First-principles data

Task: estimate the RPBE at r²SCAN's lattice result for oxygen at an interstitial site adjacent to a missing silicon atom in β-silicon nitride (charge state -3, Cs symmetry) (remark: the defect has a further local mode, which wasn't calculated).
Answer: O–N bond length at the defect 1.361 Å